Within r²SCAN, LuAlO3 in R3m, #160 is found to have an electron effective mass of 1.55 m₀.
Mg5TeSe4 in Immm (+1% biaxial strain in the (100) plane) was studied in HSE06 (remark: doubtful), where its electron effective mass equals 0.28 m₀.